- an adlayer of CHC on Al/Co-terminated CoAl(110), 0.91 nm² cell: RPBE//rev-vdW-DF2 (remark: not checked against measurements; at best metastable in rev-vdW-DF2) mean formation energy per adsorbate (9.9 per nm², against CH4(g) and H2(g)) 4.22 eV
- adlayer of N(CH₃)₂ on the Si-terminated (110) surface of Mo₃Si, 1.35 nm² surface supercell: RPBE//rev-vdW-DF2 (remark: not checked against measurements) mean formation energy per adsorbate (0.7 per nm², against CH4(g), NH3(g) and H2(g)) 2.15 eV, mean formation energy per adsorbate (1.5 per nm², against CH4(g), NH3(g) and H2(g)) 2.16 eV, mean formation energy per adsorbate (2.2 per nm², against CH4(g), NH3(g) and H2(g)) 2.18 eV, mean formation energy per adsorbate (3.0 per nm², against CH4(g), NH3(g) and H2(g)) 2.19 eV, mean formation energy per adsorbate (3.7 per nm², against CH4(g), NH3(g) and H2(g)) 2.35 eV, mean formation energy per adsorbate (4.4 per nm², against CH4(g), NH3(g) and H2(g)) 2.49 eV
- NH₂* adlayer on hexagonal MoSi₂(101̄1) (Si termination), 1.07 nm² surface supercell: optB88-vdW//rev-vdW-DF2 (remark: not checked against measurements) mean formation energy per adsorbate (0.9 per nm², against NH3(g) and H2(g)) -1.27 eV, mean formation energy per adsorbate (3.7 per nm², against NH3(g) and H2(g)) -1.02 eV
- an adlayer of atomic Ti on Si-terminated C49-TiSi2(021) (axes a < c < b), 1.36 nm² cell: r²SCAN+rVV10//rev-vdW-DF2 (remark: not checked against measurements; the surface itself rearranges; lies above a mixture of thinner and denser layers in rev-vdW-DF2; may include the slab's own magnetism) mean formation energy per adsorbate (7.4 per nm², against Ti(s)) -0.21 eV
- adsorbed layer of N atoms on Mo(111), 1.2 nm² surface supercell: RPBE//rev-vdW-DF2 (remark: the surface itself rearranges) mean formation energy per adsorbate (8.3 per nm², against N2(g)) -1.04 eV, mean formation energy per adsorbate (11.6 per nm², against N2(g)) -0.84 eV, mean formation energy per adsorbate (14.1 per nm², against N2(g)) -0.70 eV, mean formation energy per adsorbate (17.5 per nm², against N2(g)) -0.49 eV, mean formation energy per adsorbate (19.1 per nm², against N2(g)) -0.40 eV, mean formation energy per adsorbate (20.0 per nm², against N2(g)) -0.34 eV
- N(CH₃)₂ adlayer on the Al/Rh-terminated RhAl(110) surface, 1.01 nm² surface supercell: optB88-vdW//rev-vdW-DF2 (remark: not checked against measurements; at best metastable in rev-vdW-DF2; a forced packing, past saturation; may be far too high, as forms that rebuild the surface were set aside) mean formation energy per adsorbate (7.9 per nm², against CH4(g), NH3(g) and H2(g)) 3.07 eV
- atomic hydrogen adsorbed as a layer on Al/Ni-terminated NiAl(110), 0.94 nm² surface supercell: r²SCAN+rVV10//rev-vdW-DF2 (remark: not checked against measurements) mean formation energy per adsorbate (1.1 per nm², against H2(g)) -0.45 eV, mean formation energy per adsorbate (4.3 per nm², against H2(g)) -0.45 eV, mean formation energy per adsorbate (6.4 per nm², against H2(g)) -0.40 eV, mean formation energy per adsorbate (8.5 per nm², against H2(g)) -0.37 eV, mean formation energy per adsorbate (10.7 per nm², against H2(g)) -0.32 eV, mean formation energy per adsorbate (12.8 per nm², against H2(g)) -0.28 eV
- SiF overlayer on Pt(111), 1.29 nm² surface supercell: r²SCAN+rVV10//rev-vdW-DF2 (remark: the surface itself rearranges; may be far too high, as forms that rebuild the surface were set aside) mean formation energy per adsorbate (7.8 per nm², against HF(g), SiH4(g) and H2(g)) -3.46 eV
- β-Mo₂N(001) slab with a layer of P adatoms on its Mo/N-terminated surface, 1.08 nm² surface supercell: r²SCAN+rVV10//rev-vdW-DF2 (remark: not checked against measurements) mean formation energy per adsorbate (0.9 per nm², against PH3(g) and H2(g)) -2.60 eV, mean formation energy per adsorbate (3.7 per nm², against PH3(g) and H2(g)) -2.36 eV, mean formation energy per adsorbate (5.6 per nm², against PH3(g) and H2(g)) -2.07 eV, mean formation energy per adsorbate (9.3 per nm², against PH3(g) and H2(g)) -1.37 eV, mean formation energy per adsorbate (13.0 per nm², against PH3(g) and H2(g)) -0.96 eV, mean formation energy per adsorbate (16.7 per nm², against PH3(g) and H2(g)) -0.70 eV
- an adlayer of CHC on Al-terminated Al3Ti(110), 1.4 nm² cell: RPBE//rev-vdW-DF2 (remark: not checked against measurements; the surface itself rearranges; may be far too high, as forms that rebuild the surface were set aside) mean formation energy per adsorbate (8.6 per nm², against CH4(g) and H2(g)) 3.90 eV, mean formation energy per adsorbate (11.4 per nm², against CH4(g) and H2(g)) 4.07 eV
- layer of adsorbed CH3C(NCH3)2 on the Ni/Si-terminated NiSi(111) slab, 1.16 nm² cell, Me-amd: N,N'-dimethylacetamidinate: RPBE//rev-vdW-DF2 (remark: not checked against measurements) mean formation energy per adsorbate (0.9 per nm², against CH4(g), NH3(g) and H2(g)) 4.42 eV, mean formation energy per adsorbate (1.7 per nm², against CH4(g), NH3(g) and H2(g)) 4.57 eV, mean formation energy per adsorbate (2.6 per nm², against CH4(g), NH3(g) and H2(g)) 4.71 eV, mean formation energy per adsorbate (3.5 per nm², against CH4(g), NH3(g) and H2(g)) 5.44 eV
- adlayer of NiCp on Ni(111), 1.32 nm² surface supercell: rev-vdW-DF2 (remark: not checked against measurements; lies above a mixture of thinner and denser layers in rev-vdW-DF2) mean formation energy per adsorbate (2.3 per nm², against Ni(s), CH4(g) and H2(g)) 5.18 eV